Simulation summary

ZrCoNiSi2 (I-4m2, no. 119) (uniaxially strained by -2% along [001]) was studied in PET-OMat-S (machine-learned potential) (remark: without LO-TO splitting), where its highest phonon wavenumber at q = 0 (without LO–TO splitting) equals 487 cm^-1. Within MACE-MPA-0 (machine-learned potential), Cs2Hg3Ti2S8 (P-1, no. 2) is found to have a heat of formation of -0.86 eV/atom. cubic Laves phase LaCo2 was studied in MACE-MPA-0 (machine-learned potential), where its heat of formation equals -0.05 eV/atom. Li3Sc3Ag3Al2Ga (Imm2, no. 44) (+1% (001) biaxial strain) was studied in LDA (VWN), where its calculated energy band gap equals 0.00 eV.